DFT results

Cu substitution for Al at the Al-terminated θ-CuAl$_2$(001) ∥ N-terminated WC-type TaN(0001) CSL interface (one antisite atom per 1.08 nm², matched at 3:15 surface cells, rotated by 15°, TaN strained by 0.1% and -3.7%) was studied in RPBE (remark: the same calculation in r2SCAN missed its lab check; an idealized interface, with no sites tried inside the TaN; the fracture surfaces are metastable; the conductor would break within itself first), where its Rice-Wang change in the work of separation per antisite atom (negative if embrittling) (antisite atom on the CuAl2 fracture surface) equals -0.54 eV.
Within optB88-vdW//rev-vdW-DF2, Al(C$_2$H$_5$)$_3$(a) → Al(C$_2$H$_5$)$_2$(a) + C$_2$H$_5$(a) on Al-terminated RuAl(100) with 1.9 adsorbed PF$_3$ per nm² (1.07 nm² cell) (remark: the same calculation in rev-vdW-DF2 missed its lab check on clean surfaces' barriers; no saddle, and the path may rise further) is found to have an energy of the proposed path's top relative to the gas-phase reactant of -1.50 eV.
Within HSE06-D3(BJ)//r2SCAN+rVV10, the reaction OH* + HCOOH → O2CH* + H2O (surface group's replacement) on hydroxylated bixbyite In$_2$O$_3$(111) (3.4 bridging OH nm⁻²) (1.78 nm² cell) (remark: not checked against measurements; no saddle was found; the barrier from the intact adsorbed state is unknown; the product isn't quite the equation's) is found to have an overall barrier (largest rise from any state to a later one, desorption included) of 0.65 eV.
Gd on As's site in monoclinic As2Se3 in P21/c (on the 4e site with 3 Se neighbours at a mean 2.42 Å) was studied in r2SCAN+rVV10 with HSE06 band edges (remark: a further charge may be stable), where its highest stable charge equals 2 e and its lowest stable charge equals 0.00 e.